DFT (PBEsol) predicts that AuLi [P63/mmc] has a lowest Γ-point phonon frequency excluding acoustic modes (imaginary reported as negative) of 81.55 cm^-1.